At the r²SCAN+rVV10 level, the point defect Va$_{Cs}^{0}$ in rhombohedral Br$_{6}$Cs$_{4}$Pb (6a site (0, 0, 0.25), Cs-rich conditions) shows a defect formation energy without geometry optimisation of 4.95 eV and a total magnetic moment change ΔM of 1 μ_B.
According to r²SCAN+rVV10 with HSE06 band edges, the gallium vacancy (VGa) in tetragonal CuGa2AsTe2 (I-4m2) (remark: further charges may be stable) has a number of unpaired electrons per defect of charge -2 of 1 and a number of unpaired electrons per defect of charge -3 of 0.00.
According to HSE06, a vanadium self-interstitial in β-AgO$_{3}$V (#8) has a transition level ε(0/+) measured from the VBM of 1.90 eV and a transition level ε(0/+) measured down from the CBM of 0.95 eV.
At the HSE06 level, the point defect Li$_{Hg}$ in Cd$_{3}$HgSe$_{4}$ (#31) shows a transition level ε(-/0) measured from the VBM of 0.05 eV and a transition level ε(-/0) measured down from the CBM of 1.09 eV.